First-principles data

According to Boltzmann equation in r2SCAN+U, with Mg's mass set to 58.7, MgNiO2 (space group #123) (temperature: 300, mass of: Mg, mass: 58.7) has a mean width of the phonons, as a share of their frequency, at 300 K by the Boltzmann equation in r2SCAN+U, with one element's mass changed of 1.44 %, a share of the lattice thermal conductivity that is tunnelling between modes at 300 K by the Boltzmann equation in r2SCAN+U, with one element's mass changed of 0.61 %, a share of the heat-carrying phonons' scattering that is by four-phonon collisions at 300 K by the Boltzmann equation in r2SCAN+U, with one element's mass changed of 6.5 % and a free path beyond which half of the heat is carried at 300 K by the Boltzmann equation in r2SCAN+U, with one element's mass changed of 257.7 nm.
At the Boltzmann equation in r2SCAN+U, with Al's mass set to 52 level, AlCr(BO3)2 (space group #148) (temperature: 300, grain: 20, mass of: Al, mass: 52.0) shows a mean width of the phonons, as a share of their frequency, at 300 K by the Boltzmann equation in r2SCAN+U, with one element's mass changed of 0.64 %, a share of the lattice thermal conductivity that is tunnelling between modes at 300 K by the Boltzmann equation in r2SCAN+U, with one element's mass changed of 0.82 %, a share of the heat-carrying phonons' scattering that is by four-phonon collisions at 300 K by the Boltzmann equation in r2SCAN+U, with one element's mass changed of 2.2 % and a free path beyond which half of the heat is carried at 300 K by the Boltzmann equation in r2SCAN+U, with one element's mass changed of 66.9 nm.
According to Boltzmann equation in r2SCAN+U, with O's mass set to 48, CuPdO2 (space group Pmna) (temperature: 300, mass of: O, mass: 48.0) has a mean width of the phonons, as a share of their frequency, at 300 K by the Boltzmann equation in r2SCAN+U, with one element's mass changed of 0.48 %, a share of the lattice thermal conductivity that is tunnelling between modes at 300 K by the Boltzmann equation in r2SCAN+U, with one element's mass changed of 0.48 %, a share of the heat-carrying phonons' scattering that is by four-phonon collisions at 300 K by the Boltzmann equation in r2SCAN+U, with one element's mass changed of 8.3 % and a free path beyond which half of the heat is carried at 300 K by the Boltzmann equation in r2SCAN+U, with one element's mass changed of 88.3 nm.